DFT results

Within PBEsol on HSE06 geometries, In on Hf's site next to Lu on Hf's site in monoclinic HfO2 (P21/c) (charge -1, spin 1/2, about C1 symmetry, nucleus: O with 2 Hf at 2.01 to 2.03 Å and 1 Lu at 2.25 Å, 2.79 Å from the atom with the most spin) (remark: this charge is never the stable one) is found to have an isotropic ¹⁷O hyperfine coupling a of -2.75 MHz, an axial ¹⁷O hyperfine coupling b (A∥ = a + 2b) of -9.01 MHz, a quadrupole coupling eQVzz/h of ¹⁷O of 1.18 MHz and a net spin on the atom (in its Voronoi cell) of 0.057 electrons. F on O's site next to F on O's site in theta-Al2O3 (C2/m) (charge +1, spin 1/2, on the O site with 3 Al at a mean 1.83 Å and the O site with 3 Al at a mean 1.79 Å, about C1 symmetry, nucleus: O with 4 Al at 1.76 to 1.98 Å, 1.76 Å from the atom with the most spin) was studied in r2SCAN on HSE06 geometries (remark: this charge is never the stable one; in a test radical the isotropic part was over 25% off the all-electron value), where its isotropic ¹⁷O hyperfine coupling a equals -59.5 MHz and its axial ¹⁷O hyperfine coupling b (A∥ = a + 2b) equals -6.68 MHz. A substitutional In impurity at the Zr site (In_Zr) in baddeleyite (zirconia) (charge +1, spin 1, about C1 symmetry, nucleus: O with 2 Zr at 2.08 to 2.13 Å and 1 O at 2.32 Å, 2.98 Å from the atom with the most spin) was studied in PBEsol on HSE06 geometries (remark: a lower, rearranged state exists), where its isotropic ¹⁷O hyperfine coupling a equals -12.9 MHz, its axial ¹⁷O hyperfine coupling b (A∥ = a + 2b) equals -37.4 MHz, its quadrupole coupling eQVzz/h of ¹⁷O equals -8.39 MHz and its net spin on the atom (in its Voronoi cell) equals 0.538 electrons.